Computed values

Crystal, System, Functional, Remark, Result
gas-phase reaction Ni(CH2CHCH2)Cp → NiCp + CH2CHCH2, -, CCSD(T)//PBE0-D3(BJ), not checked against measurements; a large T1 diagnostic; the program warned about an electronic state, Δ_rH(298 K) 358.6 kJ mol⁻¹
gas-phase reaction ZrBr4 + H2O → ZrBr3(OH) + HBr, -, r2SCAN-D4//PBE0-D3(BJ), not checked against measurements, ΔH_rxn at 298 K 15.9 kJ mol⁻¹
gas-phase reaction AlMeCl2 + H2O → AlMeCl(OH) + HCl, -, CCSD(T)//PBE0-D3(BJ), not checked against measurements, ΔH_rxn at 298 K 16.9 kJ mol⁻¹
gas-phase reaction H2O + cyclo[OSiH2OSiH2] → HOSiH2OSiH2OH, second reactant: a molecular model of a siloxane ring of two Si; surface modeled: silica, CCSD(T)//ωB97X-D3(BJ), not checked against measurements, Δ_rH(298 K) -124.0 kJ mol⁻¹
the gas-phase reaction ZnMe(NEt2) → ZnHMe + EtN=CHMe, -, ωB97M(2)//PBE0-D3(BJ), not checked against measurements, ΔH_rxn at 298 K 98.7 kJ mol⁻¹
gas-phase ligand exchange Pt(MeCp)(CH3)3 + Al(CH3)2Cl → Pt(MeCp)(CH3)2Cl + Al(CH3)3, -, r2SCAN-D4//ωB97X-D3(BJ), not checked against measurements, Δ_rH(298 K) 97.8 kJ mol⁻¹
gas-phase reaction SiCl3OC(CH3)(CHC(CH3)(O)) → CH3CCC(CH3)O + SiCl3OH, -, r2SCAN-D4//PBE0-D3(BJ), not checked against measurements, Δ_rH(298 K) 156.4 kJ mol⁻¹
gas-phase reaction GaMe2(NEtMe) → GaHMe2 + MeN=CHMe, -, ωB97M(2)//PBE0-D3(BJ), not checked against measurements, ΔH_rxn at 298 K 126.7 kJ mol⁻¹
the gas-phase abstraction SiH3Cl + H → SiH3 + HCl, -, r2SCAN-D4//ωB97X-D3(BJ), -, Δ_rH(298 K) 17.3 kJ mol⁻¹
the gas-phase silylation Al(C2H5)3 + SiH4 → Al(C2H5)2(SiH3) + C2H6, -, CCSD(T)//ωB97X-D3(BJ), not checked against measurements, Δ_rH(298 K) -13.0 kJ mol⁻¹
the gas-phase protolysis CuCl + (CH3)3CNH2 → Cu((CH3)3CNH) + HCl, -, PW6B95-D3(BJ)//ωB97X-D3(BJ), the same calculation in ωB97M-V missed its lab check on transition metals' reaction enthalpies, Δ_rH(298 K) 135.9 kJ mol⁻¹
ligand redistribution ZrCl4(g) + AlH3(g) → ZrHCl3(g) + AlH2Cl(g), -, ωB97M-V//ωB97X-D3(BJ), not checked against measurements, "Δ_rH(298 K) 31.6 kJ mol⁻¹; Δ_rG(100 °C, 1 bar) 21.1 kJ mol⁻¹; Δ_rG(200 °C, 1 bar) 18.0 kJ mol⁻¹; Δ_rG(300 °C, 1 bar) 14.8 kJ mol⁻¹; Δ_rG(400 °C, 1 bar) 11.6 kJ mol⁻¹"